With r2SCAN+D4, we obtain for Ba2InSbSe5 [#36] a formation energy of -1.40 eV/atom.

Calculations on Laves phase CsBi2 [#227] with vdW-DF-cx yield a formation energy of -0.42 eV/atom.